DFT results

DFT (r2SCAN) gives FeTeSe in Pmn2<sub>1</sub>, No. 31 a net magnetization of 0.00 μB per atom.
DFT (r2SCAN) predicts that ordered Zr<sub>0.5</sub>Ti<sub>0.5</sub>N in I4<sub>1</sub>/amd, No. 141 has a net magnetization of 0.00 μB per atom.
DFT-PBEsol predicts that RbPdPb in P2<sub>1</sub>/m, No. 11 has a net magnetization of 0.00 μB per atom.
DFT (r2SCAN) predicts that RbNb<sub>3</sub>Sn<sub>2</sub>Bi<sub>2</sub> in R-3m, No. 166 has a net magnetization of 0.00 μB per atom.